{"compound": "HfTiZr2O8", "space_group": "C222", "method": "MACE-MPA-0 (machine-learned potential)", "remark": "doubtful: the cell and its end members may not have kept one structure", "energy of mixing from HfZrO4 and TiZrO4 in the I-4m2 structure [meV/atom]": 1.514}